Computed values

formula & symmetry & functional & remark & density of states within about 0.2 eV of the Fermi level [states/eV per atom] & mean Fermi velocity [10⁵ m/s] \\
\hline
ordered Cs0.5K0.5 & P4/mmm & MS2 & doubtful: it relaxed to a cell whose proportions differ from the given one's by over 8% & 0.982 & 5.168 \\